Computed values

GdAu2In (Fm-3m) was studied in r2SCAN, where its formation energy equals -0.7 eV per atom. BiMnO4 (Cmcm) was studied in r²SCAN+U, where its mean Bader effective charge Q_B of Bi equals 2.11 e, its mean Bader effective charge Q_B of Mn equals 1.98 e and its mean Bader effective charge Q_B of O equals -1.02 e.